Simulation summary

N on O's site near the interface of SiO2 on the polar faces of GaN, 6.0 Å into the amorphous SiO2 from interface 2, the N face, (000-1), of GaN against SiO2, at a site bonded to 2 Si
functional: TASK
remark: one site in one model; the same calculation in HSE06 missed its lab check
effective correlation energy U (charge 0): 2.22 eV

extra Cu atom at an interstitial site near the SiO₂/Si₃N₄ interface, 0.5 Å into the amorphous SiO2 from interface 2, bonded to 2 N + 2 O at charge +2, bonded to 1 N + 1 O + 2 Si at charge -1
functional: TASK
remark: one site in one model; not converged with the cell's size; its depth differs with its charge; the same calculation in HSE06 missed its lab check
effective correlation energy U (charge 0): 0.37 eV

interstitial H near the interface of pseudomorphic In0.5Ga0.5As on InP(001), 7.0 Å into the InP from interface 1, bonded to 1 P at charge +1, bonded to 1 In at charge -1
functional: r²SCAN
remark: one site in one model; its depth differs with its charge; the same calculation in HSE06 missed its lab check
effective correlation energy U (charge 0): -0.58 eV

O_i near SiO₂/4H-SiC on the polar (0001) and (0001̄) faces (model 3), 0.3 Å into the 4H-SiC from interface 1, the Si face, (0001), of 4H-SiC against SiO2, bonded to 2 Si at charge 0, bonded to 2 Si at charge -2
functional: HSE06
remark: one site in one model; the defect moves or rebonds away from this site; its depth differs with its charge; this method missed its lab check
effective correlation energy U (charge -1): -0.52 eV

interstitial H near the Al₂O₃/InP(001) interface, the InP being In-terminated, 0.3 Å into the InP from interface 2, the lower cation-terminated (001) face of InP against Al2O3, bonded to 1 O at charge +1, bonded to 1 O at charge -1
functional: r²SCAN
remark: one site in one model; includes a wider rearrangement of the stack; the H stays a proton, with its electrons on the stack's own atoms; not converged with the cell's size; the same calculation in HSE06 missed its lab check
effective correlation energy U (charge 0): 0.21 eV

interstitial H near the interface of Si₃N₄ with GaN of either polarity, z = 2.5 Å into the GaN from interface 2, GaN N face (000-1) against Si₃N₄, coordination 1 N (q = +1) and 2 Ga (q = -1)
functional: HISS
remark: one site in one model; the H stays a proton, with its electrons on the stack's own atoms; the same calculation in HSE06 missed its lab check
effective correlation energy U (charge 0): -0.49 eV

O vacancy near the Al₂O₃/Ga-terminated GaAs(001) interface, 4.7 Å into the amorphous Al2O3 from interface 2, the lower cation-terminated (001) face of GaAs against Al2O3, at a site bonded to 4 Al
functional: HSE06
remark: one site in one model; includes a wider rearrangement of the stack; not converged with the cell's size; a lower structure may be missing; this method missed its lab check
effective correlation energy U (charge +1): -0.63 eV

La-on-Hf substitutional defect near the amorphous HfO₂/amorphous InGaZn₄O₇ heterointerface, a-HfO₂ side, 0.8 Å from interface 1, site with 5 O nearest neighbors
functional: HSE06
remark: one site in one model; involves a charge at which the stack's own anions bond to each other; this method missed its lab check
effective correlation energy U (charge 0): -1.23 eV

H_i near the interface between amorphous SiO₂ and β-Ga₂O₃(-201), 5.2 Å into the β-Ga2O3 from interface 2, bonded to 1 O at charge +1, bonded to 2 Ga at charge -1
functional: HSE06
remark: one site in one model; the H stays a proton, with its electrons on the stack's own atoms; its depth differs with its charge; this method missed its lab check
effective correlation energy U (charge 0): -1.49 eV

interstitial boron near the Si(001)/SiO₂ interface (model 2), 0.6 Å into the Si from interface 1, bonded to 2 O + 1 Si at charge +1, bonded to 2 O + 1 Si at charge -1
functional: HSE06
remark: one site in one model; includes a wider rearrangement of the stack; not converged with the cell's size; this method missed its lab check
effective correlation energy U (charge 0): 0.79 eV

an O vacancy near the interface of amorphous Al2O3 on SnO(001), 1.5 Å into the amorphous Al2O3 from interface 2, at a site bonded to 3 Al
functional: r2SCAN+rVV10
remark: one site in one model; a lower structure may be missing; the same calculation in HSE06 missed its lab check
effective correlation energy U (charge +1): 0.08 eV

an O vacancy near the interface of monoclinic ZrO2(001) on amorphous SiO2, 0.6 Å into the amorphous SiO2 from interface 2, at a site bonded to 1 Si + 1 Zr
functional: HSE06
remark: one site in one model; this method missed its lab check
effective correlation energy U (charge 0): 1.72 eV
effective correlation energy U (charge -1): 0.60 eV

a Si vacancy near the interface of SiO2 on relaxed Si0.75Ge0.25(001), 7.9 Å into the Si0.75Ge0.25 from interface 1, at a site bonded to 1 Ge + 3 Si
functional: TASK
remark: one site in one model; the same calculation in HSE06 missed its lab check
effective correlation energy U (charge +1): 0.30 eV

near-interface Si vacancy, SiO₂ on relaxed (001) Si₀.₂₅Ge₀.₇₅, 8.0 Å from interface 1 on the Si₀.₂₅Ge₀.₇₅ side, at a site with 3 Ge and 1 Si nearest neighbours
functional: r²SCAN
remark: one site in one model; includes a wider rearrangement of the stack; the carrier is trapped on other atoms nearby; not converged with the cell's size; the same calculation in HSE06 missed its lab check
effective correlation energy U (charge +1): 0.35 eV
effective correlation energy U (charge 0): 0.28 eV

Al on Zr's site near the interface of amorphous ZrO2 on amorphous Al2O3, 1.3 Å into the amorphous ZrO2 from interface 1, at a site bonded to 7 O
functional: r²SCAN
remark: one site in one model; involves a charge at which the stack's own anions bond to each other; not converged with the cell's size; the same calculation in HSE06 missed its lab check
effective correlation energy U (charge +1): 1.18 eV
effective correlation energy U (charge 0): -1.14 eV

N-on-O substitutional defect near the amorphous Al₂O₃/amorphous InGa₃Zn₂O₈ heterointerface, site with 1 Al, 1 Ga and 1 Zn neighbors in amorphous InGa₃Zn₂O₈, 0.2 Å away from interface 1
functional: HISS
remark: one site in one model; includes a wider rearrangement of the stack; not converged with the cell's size; the same calculation in HSE06 missed its lab check
effective correlation energy U (charge +1): -0.35 eV

a Ga vacancy near the interface of HfO2 on GaN(0001), 1.6 Å into the GaN from interface 2, the N face, (000-1), of GaN against HfO2, at a site bonded to 4 N
functional: TASK
remark: one site in one model; includes a wider rearrangement of the stack; not converged with the cell's size; the same calculation in HSE06 missed its lab check
effective correlation energy U (charge +2): 0.66 eV
effective correlation energy U (charge +1): 0.39 eV
effective correlation energy U (charge 0): 0.36 eV
effective correlation energy U (charge -1): 0.67 eV
effective correlation energy U (charge -2): -1.56 eV

near-interface oxygen interstitial in a-Al₂O₃/bixbyite-In₂O₃(001), 2.7 Å inside amorphous Al₂O₃ from interface 2, 1×Al + 1×In + 1×O bonding in charge state +2, 2×Al + 2×In in charge state -2
functional: r²SCAN
remark: one site in one model; the defect moves or rebonds away from this site; not converged with the cell's size; its depth differs with its charge; the same calculation in HSE06 missed its lab check
effective correlation energy U (charge 0): 1.15 eV

oxygen at an interstitial site near the junction of orthorhombic-phase Hf₀.₅Zr₀.₅O₂(100) and amorphous SiO₂, 3.0 Å into the orthorhombic Hf0.5Zr0.5O2 from interface 2, bonded to 1 Hf + 2 Zr at charge +1, bonded to 1 Hf + 2 Zr at charge -2
functional: HSE06
remark: one site in one model; the defect moves or rebonds away from this site; its depth differs with its charge; this method missed its lab check
effective correlation energy U (charge -1): -1.29 eV

interstitial O near the a-Al₂O₃/a-InGaZnO₄ interface, 4.1 Å into the amorphous InGaZnO4 from interface 2, bonded to 1 Ga + 1 O + 1 Zn at charge 0, bonded to 1 Al + 2 In + 1 Zn at charge -2
functional: HISS
remark: one site in one model; includes a wider rearrangement of the stack; not converged with the cell's size; its depth differs with its charge; the same calculation in HSE06 missed its lab check
effective correlation energy U (charge -1): -0.88 eV

Sn-on-Zn substitutional defect near the amorphous Al₂O₃/amorphous InGaZn₄O₇ heterointerface, a-InGaZn₄O₇ side, 2.7 Å from interface 2, site with 4 O nearest neighbors
functional: HISS
remark: one site in one model; not converged with the cell's size; the same calculation in HSE06 missed its lab check
effective correlation energy U (charge +1): -1.78 eV

interstitial H near the interface of SiO2 on relaxed Si0.5Ge0.5(001), 0.3-Å depth in Si₀.₅Ge₀.₅ relative to interface 1, 2 Si first neighbours at q = +1 versus 1 at q = -1
functional: HISS
remark: one site in one model; the same calculation in HSE06 missed its lab check
effective correlation energy U (charge 0): -0.33 eV

silicon vacancy (V_Si) in the vicinity of the Si(001)-Si₄O₅N₂ interface, site with 4 bonded Si neighbours, 5.1 Å into Si from interface 1
functional: TASK
remark: one site in one model; a nearby site is lower; a lower state of another sort isn't counted; the same calculation in HSE06 missed its lab check
effective correlation energy U (charge -1): 0.08 eV

interstitial H near the a-Al₂O₃/a-SiO₂ interface, depth of 1.5 Å in amorphous Al₂O₃ from interface 1, 1 O neighbor(s) in charge state +1, 2 Al neighbor(s) in charge state -1
functional: r²SCAN
remark: one site in one model; the H stays a proton, with its electrons on the stack's own atoms; its depth differs with its charge; the same calculation in HSE06 missed its lab check
effective correlation energy U (charge 0): -3.02 eV